{"formula": "Ta2V2C3", "sg": "C2/m", "case": "(001) surface, 14.9 Å film", "xc": "r²SCAN", "surface energy per unit area [J/m2]": 2.4}